DD-PBE0 on HSE06 geometries run on β-Ga2O3 (C2/m), Ca on Ga's site next to a vacancy of O, charge +2, spin 1/2, on the Ga site with 4 O at a mean 1.84 Å and the O site with 3 Ga at a mean 1.91 Å, about C1 symmetry finished: total net spin on calcium atoms = 0.00 electrons, total net spin on gallium atoms = -0.02 electrons, total net spin on oxygen atoms = 1.02 electrons
DD-PBE0 on HSE06 geometries run on monoclinic HfO2 (P21/c), Ca on Hf's site next to N on O's site, charge 0, spin 1/2, on the O site with 3 Hf at a mean 2.08 Å, about C1 symmetry finished: total net spin on calcium atoms = 0.03 electrons, total net spin on hafnium atoms = 0.00 electrons, total net spin on nitrogen atoms = 0.71 electrons, total net spin on oxygen atoms = 0.26 electrons